DFT results

Task: estimate the r2SCANh result for KVBr5Cl in Imm2 (remark: doubtful: it includes the strain energy of another functional's geometry).
Answer: ΔH_mix relative to KVCl6 (F-43m) and KVBr6 (F-43m) -3.286 meV/atom